First-principles data

Compound & System & Theory & Remark & Result \\
\hline
free-standing (100)-cut membrane of rutile-structured TiO$_{2}$ (P42/mnm) comprising 6 cationic layers & 2×2 cell, with 3 HCl taken up on each face per 54 Å² cell & one-shot HSE06 on r2SCAN+rVV10 orbitals and geometries & this method missed its lab check; sensitive to the arrangement of H; the k-mesh can miss a band edge & bulk-referenced IP of the surface with the higher vacuum energy 8.83 eV; E$_{vac}$ − E$_{VBM}$(bulk) on the side with the lower vacuum level 8.76 eV \\
Pca2_1 HfO$_{2}$ (101) slab in vacuum (4 cation layers) & polar axis c, bare & HSE06 on r2SCAN+rVV10 geometries & not checked against measurements; the k-mesh can miss a band edge & ionisation potential at the positive polar surface 5.90 eV; ionisation energy at the polarisation's negative face 7.10 eV; χ (P⁺ surface) 1.72 eV; EA of the negatively polarized surface 2.92 eV; calculated band gap E$_{g}$ (counting any surface states) 4.2 eV \\
freestanding ZrO$_{2}$ membrane with (110) faces and 6 cation layers, derived from the tetragonal P42/nmc polymorph & indexed on a 3.6 × 3.6 × 5.2 Å cell, with 1 H2O taken up on each face per 26 Å² cell & HSE06 on r2SCAN+rVV10 geometries & not checked against measurements; it may have no barrier to the lower form; sensitive to the arrangement of H; only metastable; the k-mesh can miss a band edge & IP (surface with the higher vacuum level) 7.57 eV; ionization energy of the surface with the lower vacuum level 7.48 eV; electron affinity of the surface with the higher vacuum level 2.20 eV; electron affinity E$_{ea}$ of the termination with the lower vacuum energy 2.10 eV; calculated band gap E$_{g}$ (counting any surface states) 5.4 eV \\
a free-standing (001) film of 8 cation layers cut from polar orthorhombic (Pca21) Hf0.5Zr0.5O2 & polar axis c, Hf and Zr in alternate planes, with 1 × (OH⁻ added on the positive face and H⁺ added on the negative face) per 26 Å² cell & one-shot HSE06 on r2SCAN+rVV10 orbitals and geometries & not checked against measurements; sensitive to the arrangement of H; the k-mesh can miss a band edge & ionisation potential at the positive polar surface 7.42 eV; ionisation energy at the polarisation's negative face 7.14 eV; χ (P⁺ surface) 2.21 eV; EA of the negatively polarized surface 1.93 eV; calculated band gap E$_{g}$ (counting any surface states) 5.2 eV \\
free-standing rock-salt (Fm-3m) ZnO(100) slab with 4 cation layers & bare & HSE06 on r2SCAN+rVV10 geometries & not checked against measurements; the k-mesh can miss a band edge & ionization energy averaged over both surfaces 5.86 eV; electron affinity averaged over both surfaces 3.41 eV; calculated band gap E$_{g}$ (counting any surface states) 2.4 eV \\
substrate-free film of 6 cation layers cut parallel to (0001) from a wurtzite-type GaN crystal (P63mc) & 2×2 cell, with 3 × (Cl⁻ added on the positive face and H⁺ added on the negative face) per 35 Å² cell & one-shot HSE06 on r2SCAN+rVV10 orbitals and geometries & not checked against measurements; sensitive to the arrangement of H; the k-mesh can miss a band edge & ionisation potential at the positive polar surface 8.50 eV; ionisation energy at the polarisation's negative face 4.80 eV; χ (P⁺ surface) 5.27 eV; EA of the negatively polarized surface 1.57 eV; calculated band gap E$_{g}$ (counting any surface states) 3.2 eV \\
a free-standing (111) film of 5 cation layers cut from cubic (fluorite, Fm-3m) CeO2 & with 1 × (O replaced by 2 F) on each face per 51 Å² cell & one-shot HSE06 on r2SCAN+rVV10 orbitals and geometries & this method missed its lab check; the k-mesh can miss a band edge & average bulk-referenced IP of the two surfaces 8.38 eV \\
free-standing (10-11) film of 2 cation layers cut from hexagonal (P-3m1) La2O3 & indexed on a 3.9 × 3.9 × 6.1 Å cell, bare & HSE06 on r2SCAN+rVV10 geometries & not checked against measurements; the film left that phase as it relaxed, and what it became depends on the search; the k-mesh can miss a band edge & ionization energy averaged over both surfaces 5.59 eV; electron affinity averaged over both surfaces 1.22 eV; calculated band gap E$_{g}$ (counting any surface states) 4.4 eV \\
a free-standing (100) film of 6 cation layers cut from α-PbO2-type (Pbcn) GeO2 & indexed on a 4.3 × 5.3 × 4.8 Å cell, bare & one-shot HSE06 on r2SCAN+rVV10 orbitals and geometries & this method missed its lab check; the k-mesh can miss a band edge & average bulk-referenced IP of the two surfaces 10.11 eV \\
freestanding Al$_{2}$O$_{3}$ thin film with (100) surfaces and 2 cation layers derived from the bulk θ structure (C2/m) & indexed on a 11.8 × 2.9 × 5.6 Å cell, bare & one-shot HSE06 on r2SCAN+rVV10 orbitals and geometries & this method missed its lab check; the k-mesh can miss a band edge & average bulk-referenced IP of the two surfaces 7.96 eV \\
free-standing (100) nanosheet of β-Ga$_{2}$O$_{3}$ (C2/m) containing 6 layers of cations & indexed on a 12.2 × 3.0 × 5.8 Å cell, 2×1 cell, with 1 NH3 taken up on each face per 35 Å² cell & r2SCAN+rVV10 & not checked against measurements; sensitive to the arrangement of H; the k-mesh can miss a band edge & ionization energy averaged over both surfaces 4.70 eV; electron affinity averaged over both surfaces 1.77 eV; calculated band gap E$_{g}$ (counting any surface states) 2.9 eV \\